* Na$_{2}$SrSn$_{4}$ [#15]: GGA-PBE magnetic moment 0.0 μB per atom
* RbCuSb2Te4 [Cmcm]: r2SCAN+rVV10 magnetic moment 0.0 μB per atom
* cesium tellurite (Cs$_{2}$TeO$_{3}$) [#185]: r2SCANh magnetic moment 0.0 μB per atom
* BaFe$_{3}$TiO$_{7}$ [#149]: r2SCAN+U magnetic moment 0.0 μB per atom